Simulation summary

Compound & System & Method & Remark & Result \\
\hline
CuInP2S6-type monolayer of CuBiP2S6 at the transition state of uniform reversal with its dipole opposite to the polar form's & up-polarized, external out-of-plane field D/ε0, positive upward, fixed geometry & LDA & not checked against measurements & energy relative to its polar form at 2 V/nm 175.49 meV per 10-atom cell \\
sulfur interfacial diffusion at the coincidence-lattice interface of Ir(111) against N-terminated WC-type TaN(0001) & near-coincidence 16:13 cell, rotated through 13.9°, TaN layer under 2.7% and 2.7% in-plane strain & PBEsol & the same calculation in r2SCAN missed its lab check; an idealized interface & migration barrier of the pair of substitutional S and a vacancy on Ir sites (along [-101]) 2.62 eV; migration barrier of the pair of substitutional S and a vacancy on Ir sites (along [1-21]) 2.62 eV; migration barrier of the S interstitial or interstitialcy (along [-101]) 1.90 eV; migration barrier of the S interstitial or interstitialcy (along [1-21]) 1.90 eV \\